Computed values

polar orthorhombic (Pca21) ZrO2 with Al on 3.12% of the cation sites and H on 1.56% of the anion sites, stress-free, one quasi-random Zr31AlO63H cell by HSE06 (remark: not checked against measurements) → calculated band gap (counting any defect levels) 5.37 eV
cyclo[C(CH3)CCCHCH(O)] surface species on iridium (100) by optB88-vdW//rev-vdW-DF2 (remark: the same calculation in rev-vdW-DF2 missed its lab check) → E_f [CH4(g)/H2O(g)/H2(g) reference] 5.92 eV
elementary reaction SiH3N(CH3)2* → SiH2N(CH3)2* + H* on the Si-terminated (111) surface of C54-phase TiSi2 at a preadsorbed I coverage of 5.9 nm⁻², slab cell with a surface area of 1.36 nm² by harmonic transition-state theory on r2SCAN+rVV10//rev-vdW-DF2 (remark: the same calculation in rev-vdW-DF2 missed its lab check on clean surfaces' barriers; the layer has a lower arrangement that the search missed; the saddle has no imaginary mode on a rigid slab; the surface itself rearranges; any barrier to entering the layer is left out; may be too fast, as any rise to the separated fragments isn't counted) → log10 of the reactive sticking probability at 300 °C, assuming no blocking by the layer -9.8
water-induced Si–O bond scission in aqueous SiF3-OSi(OH)3 (a molecular model of SiO2), +6 explicit H2O, pure H2O, associative by ωB97M-V/SMD//B3LYP-D4 (remark: this method missed its lab check; the vibrations don't confirm a saddle) → electronic energy of TS4 (Si–O bond cleavage) relative to the separated reactants -42.3 kJ/mol
the aqueous conversion of [Ti(NO3)(H2O)5]²⁺ (pentagonal bipyramidal, doublet, ligand bound by 2 O) to [Ti(NO3)(H2O)6]²⁺ (square antiprismatic, doublet, ligand bound by 2 O), balanced by liquid water; ligand, in any protonation state: nitrate by PBE0-D3(BJ)/SMD//B3LYP-D4 with no outer waters (remark: not checked against measurements) → standard Gibbs energy change (ΔG°, 25 °C) 27.7 kJ/mol
F-doped amorphous Ga-Zn-O (one F_O, Ga:Zn = 1:1), O site, pre-defect bonds 1.86/1.87 Å to Ga and 1.93 Å to Zn, E_F = E_C, vs. ½F2 and ½O2 by HSE06 (remark: a learned potential made the glass; not checked against measurements; one site in one model) → E_form, charge state +1 -0.54 eV
hydroxylated anatase TiO2(001) surface (4.7 terminal OH/nm²), O atom (in C2H4O; bonded to C, and to Ti of the surface) of reacted MeCHO (turned into C2H5O2 (with OH from the slab, on Ti)), adsorption density 0.78 nm⁻² by r2SCAN ΔSCF on r2SCAN+rVV10 geometries (remark: not checked against measurements; the real surface's full reconstruction is left out; other products may be lower) → core-level O 1s binding-energy shift (relative to O bonded to C in gaseous MeCHO) -1.94 eV, initial-state part of the O 1s shift (relative to O bonded to C in gaseous MeCHO) 0.77 eV, final-state (screening) part of the O 1s shift (relative to O bonded to C in gaseous MeCHO) -2.71 eV
Mg segregated to the coincidence interface between Cu(111) and N-terminated wurtzite AlN(000-1), 1 solute per 0.72 nm², 13:9 surface unit cell match, twist angle 13.9°, AlN strain -2.2% and -2.2% by r²SCAN (remark: not checked against measurements; an idealized interface, with no sites tried inside the AlN; the cell's two interfaces act on each other across the thin layer; the fracture surfaces are metastable; the conductor would break within itself first; includes a transfer of charge that parted faces wouldn't have) → E_seg,FS (solute, bulk Cu substitutional site to AlN fracture surface, negative if bound) -4.13 eV
CH3CH(CH3)OH* → CH3CH(CH3)O* + H* on Ru(0001) with 1.9 chd per nm², 1.59 nm² cell, chd: 1,3-cyclohexadiene by r2SCAN+rVV10//rev-vdW-DF2 (remark: the same calculation in rev-vdW-DF2 missed its lab check on clean surfaces' barriers; the clean surface's cell may differ in width) → difference in gas-referenced transition-state energy between the covered and clean surfaces (covered − clean) -0.07 eV
monoclinic ZrO2 (P21/c), Ti on Zr's site, charge -1, spin 1/2, about C1 symmetry, nucleus: O with 2 Zr at 2.04 to 2.06 Å and 1 Ti at 2.06 Å, 2.06 Å from the atom with the most spin by HSE06 → ¹⁷O Fermi contact term 2.84 MHz, electron–nuclear dipolar coupling constant T for ¹⁷O (A∥ = A_iso + 2T) -1.10 MHz, ¹⁷O quadrupole coupling constant -0.58 MHz, asymmetry parameter of the electric-field-gradient (EFG) tensor 0.79, spin-up minus spin-down electron count in the atom's Voronoi cell 0.000 electrons, p-projected spin magnetization within the atom's PAW sphere -0.006 electrons
gaseous SbMe2(NEtMe), name: (ethylmethylamido)dimethylantimony by ωB97M-V//ωB97X-D3(BJ) (remark: not checked against measurements) → IE_v 7.74 eV, adiabatic IP 7.17 eV
a-In-Ga-O (cation ratio In:Ga = 3:1), In atom (bonded to 6 O; 3.89 Å from the defect) at an O vacancy holding two H (charge 0; as two H on metals; the missing O was bonded to 3 In and 1 Ga; nearest metals Ga at 2.1 Å, In at 2.2 Å, In at 2.2 Å, In at 2.3 Å and In at 3.6 Å) by r²SCAN (remark: such values missed their lab check, which had only other elements; a learned potential made the glass) → C_Q(¹¹⁵In) 101 MHz, EFG tensor asymmetry 0.14
an O vacancy near the interface of amorphous SiO2 on amorphous InGaZnO4 (model 2), 0.4 Å into the amorphous SiO2 from interface 1 by TASK (remark: one site in one model; a metastable level in HSE06; includes a wider rearrangement of the stack; an unsure charge correction; the same calculation in HSE06 missed its lab check) → +2/+1 CTL referenced to the VBM of amorphous InGaZnO4 0.87 eV
transition state of the gas-phase protolysis Sc(Me-amd)Cp2 + N2H4 → Sc(NH2NH)Cp2 + HMe-amd, singlet path; HMe-amd: N,N'-dimethylacetamidine, Me-amd: N,N'-dimethylacetamidinate by ωB97X-D3(BJ) → distance between the Sc and N atoms of the bond being broken 2.22 Å, order of the breaking scandium-nitrogen bond from Mayer analysis 0.55, distance between the H and N atoms of the bond being broken 1.29 Å, order of the breaking hydrogen-nitrogen bond from Mayer analysis 0.60, Sc-N distance (forming bond) 2.19 Å, forming-bond Sc-N Mayer BO 0.74
a-SiO2 (1.4 free OH nm⁻²), etch step (*O)SiF3 + HF(g) + HF(g) → *OH + HF(g) + SiF4(g) (HF breaking the last Si-O back bond, with a second HF as the proton's relay; once the site has reacted with 2 HF), Si site with initial Si-F bond lengths of 1.56, 1.57 and 1.58 Å and Si-O of 1.59 Å, cleavage of the 1.59 Å bond, 1.45 nm² surface cell by HSE06-D3(BJ)//r2SCAN+rVV10 with a CCSD(T) cluster correction (remark: r2SCAN+rVV10 missed its lab check on barriers; a higher saddle may lie on the way; one patch of a glass that a learned potential made; one site of one small amorphous model; the surface is metastable, as it has a lower form) → barrier height ΔE‡ above the adsorbed pre-reaction complex 1.32 eV, saddle-point energy relative to the separated-reactant asymptote 0.24 eV, ΔE‡_rev (adsorbed products → TS) 1.00 eV, overall energy barrier (largest increase from any state to a subsequent one, including desorption) 1.32 eV
wurtzite AlN, chromium replacing aluminum (Cr_Al), charge -2, spin 5/2, about C3v symmetry, nucleus: Cr with 4 N at 2.13 to 2.15 Å, part of the defect and with the most spin by PBEsol on HSE06 geometries (remark: transition-metal guests' couplings missed their lab check; the orbital term is left out, and may be large) → A_iso(⁵³Cr) 16.9 MHz, chromium-53 anisotropic hyperfine coupling T (A∥ = a_iso + 2T) 0.04 MHz